monoclinic Hf1 Si3 Ti2 V2 [Pm] / PBE / average distance from the Hf site to its 9 nearest neighbors: 2.773 Å